First-principles data

Ba2SiTe2S2 in P21/m was studied in r2SCAN+rVV10, where its rms displacement along one axis at 0 K (Ba) equals 0.042 Å, its rms displacement along one axis at 0 K (Si) equals 0.050 Å, its rms displacement along one axis at 0 K (Te) equals 0.044 Å and its rms displacement along one axis at 0 K (S) equals 0.055 Å.
Within r2SCAN meta-GGA, PrEr3S6 in P21/m, no. 11 is found to have a rms displacement along one axis at 0 K (Pr) of 0.035 Å, a rms displacement along one axis at 0 K (Er) of 0.034 Å and a rms displacement along one axis at 0 K (S) of 0.050 Å.
BaP2O6 in P21/c was studied in r2SCAN meta-GGA, where its rms displacement along one axis at 0 K (Ba) equals 0.039 Å, its rms displacement along one axis at 0 K (P) equals 0.043 Å and its rms displacement along one axis at 0 K (O) equals 0.062 Å.
Ba2SrCaSe4 in P2/m was studied in r2SCAN+rVV10, where its rms displacement along one axis at 0 K (Ba) equals 0.039 Å, its rms displacement along one axis at 0 K (Sr) equals 0.043 Å, its rms displacement along one axis at 0 K (Ca) equals 0.055 Å and its rms displacement along one axis at 0 K (Se) equals 0.045 Å.
Within r2SCAN+rVV10, Cs2LiNbS4 in P-1, no. 2 is found to have a rms displacement along one axis at 0 K (Cs) of 0.052 Å, a rms displacement along one axis at 0 K (Li) of 0.096 Å, a rms displacement along one axis at 0 K (Nb) of 0.042 Å and a rms displacement along one axis at 0 K (S) of 0.064 Å.
Within r2SCAN+rVV10, AuAlSe2 in P42/m, no. 84 is found to have a rms displacement along one axis at 0 K (Au) of 0.044 Å, a rms displacement along one axis at 0 K (Al) of 0.058 Å and a rms displacement along one axis at 0 K (Se) of 0.048 Å.
Within r2SCAN meta-GGA, MgScCrS4 in Imma, no. 74 is found to have a rms displacement along one axis at 0 K (Mg) of 0.057 Å, a rms displacement along one axis at 0 K (Sc) of 0.048 Å, a rms displacement along one axis at 0 K (Cr) of 0.043 Å and a rms displacement along one axis at 0 K (S) of 0.050 Å.
CuMnZrS4 in Imma, no. 74 was studied in r2SCAN meta-GGA, where its rms displacement along one axis at 0 K (Cu) equals 0.050 Å, its rms displacement along one axis at 0 K (Mn) equals 0.047 Å, its rms displacement along one axis at 0 K (Zr) equals 0.044 Å and its rms displacement along one axis at 0 K (S) equals 0.053 Å.